AlZrHf3ScN2 (P3m1) | PBE (remark: doubtful: it includes the strain energy of another functional's geometry) | energy of mixing from ScHf4AlN2 and ScZr4AlN2 in the P-6m2 structure: -1.429 meV/atom